r²SCAN run on Y4Au2In5 (space group P2/m) finished: G = 34.5 GPa, modulus of elasticity in tension = 88.6 GPa, Poisson's coefficient ν = 0.28, crystallographic density Dx = 8.02 g/cm³, bulk modulus of elasticity = 65.4 GPa, universal elastic anisotropy index = 0.86
r2SCAN+rVV10 run on Na₃BiO(OH)₄·2H₂O (space group P1̄) finished: G = 15.7 GPa, modulus of elasticity in tension = 41.0 GPa, Poisson's coefficient ν = 0.30, crystallographic density Dx = 3.66 g/cm³, bulk modulus of elasticity = 32.6 GPa, universal elastic anisotropy index = 4.0
r²SCAN run on La₂NiAl (space group R3m) finished: G = 22.2 GPa, modulus of elasticity in tension = 53.5 GPa, Poisson's coefficient ν = 0.21, crystallographic density Dx = 6.16 g/cm³, bulk modulus of elasticity = 23.5 GPa, universal elastic anisotropy index = 2.1
r²SCAN run on Y₃Pt₂Si₃ (space group Cmcm) finished: G = 68.7 GPa, modulus of elasticity in tension = 172 GPa, Poisson's coefficient ν = 0.25, crystallographic density Dx = 7.85 g/cm³, bulk modulus of elasticity = 113 GPa, universal elastic anisotropy index = 0.07
r²SCAN run on Nb₆GeSb (space group Pm3̄) finished: G = 68.4 GPa, modulus of elasticity in tension = 182 GPa, Poisson's coefficient ν = 0.33, crystallographic density Dx = 8.79 g/cm³, bulk modulus of elasticity = 182 GPa, universal elastic anisotropy index = 0.05
r²SCAN run on Y₂NiPd (space group Pmc2₁) finished: G = 24.1 GPa, modulus of elasticity in tension = 66.1 GPa, Poisson's coefficient ν = 0.37, crystallographic density Dx = 6.72 g/cm³, bulk modulus of elasticity = 83.8 GPa, universal elastic anisotropy index = 1.3
r²SCAN run on YSiF₇ (space group P2₁/c) finished: G = 46.4 GPa, modulus of elasticity in tension = 114 GPa, Poisson's coefficient ν = 0.23, crystallographic density Dx = 3.79 g/cm³, bulk modulus of elasticity = 69.0 GPa, universal elastic anisotropy index = 1.4
r²SCAN run on YCu₄Zn (space group F4̄3m) finished: G = 45.9 GPa, modulus of elasticity in tension = 122 GPa, Poisson's coefficient ν = 0.33, crystallographic density Dx = 7.79 g/cm³, bulk modulus of elasticity = 117 GPa, universal elastic anisotropy index = 0.18
r²SCAN run on Zn₂SnSiP₄ (space group I4̄) finished: G = 50.1 GPa, modulus of elasticity in tension = 125 GPa, Poisson's coefficient ν = 0.25, crystallographic density Dx = 4.03 g/cm³, bulk modulus of elasticity = 82.5 GPa, universal elastic anisotropy index = 0.49
r²SCAN run on V5RuGe2 (space group P-4m2) finished: G = 122 GPa, modulus of elasticity in tension = 308 GPa, Poisson's coefficient ν = 0.26, crystallographic density Dx = 7.90 g/cm³, bulk modulus of elasticity = 217 GPa, universal elastic anisotropy index = 0.11
r²SCAN run on BaPt₂O₆ (space group P3̄1m) finished: G = 33.9 GPa, modulus of elasticity in tension = 90.9 GPa, Poisson's coefficient ν = 0.34, crystallographic density Dx = 7.50 g/cm³, bulk modulus of elasticity = 89.7 GPa, universal elastic anisotropy index = 1.0
r2SCAN+rVV10 run on Na2H2P2O6·6H2O (space group C2/c) finished: G = 16.3 GPa, modulus of elasticity in tension = 42.0 GPa, Poisson's coefficient ν = 0.29, crystallographic density Dx = 1.95 g/cm³, bulk modulus of elasticity = 33.4 GPa, universal elastic anisotropy index = 0.23 [expt.: Na2H2P2O6(H2O)6 (monoclinic): density 1.849 g/cm³]